Task: estimate the rVV10 result for COS (space group R3m).
Answer: calculated bandgap 4.41 eV

Task: estimate the rSCAN result for Zn$_{3}$Hf$_{5}$ (space group P4/mmm).
Answer: calculated bandgap 0.00 eV

Task: estimate the HSE06 result for Zr$_{7}$HfC$_{4}$O (space group R3m).
Answer: calculated bandgap 0.00 eV

Q: What does HSE06 give for Al4SnGeTe2 (space group I-4) (-2.4% uniaxial strain along [110])?
A: The calculated bandgap is 1.38 eV.

Task: estimate the SCAN result for a freestanding sheet of SnGeS$_{3}$.
Answer: calculated bandgap 2.38 eV

Task: estimate the PBEsol result for Ta$_{2}$Se$_{3}$ (space group P2$_{1}$/m) (+1.5% equibiaxial strain in (001)).
Answer: calculated bandgap 0.00 eV

Q: What does PBEsol give for ordered Hf$_{0.5}$Ti$_{0.5}$Ag$_{5}$ (space group I4/mmm)?
A: The calculated bandgap is 0.00 eV.

Q: What does HSE06 give for Pb$_{2}$SnTeO$_{4}$Br$_{2}$ (space group Amm2) (-1.2% equibiaxial strain in (100))?
A: The calculated bandgap is 2.22 eV.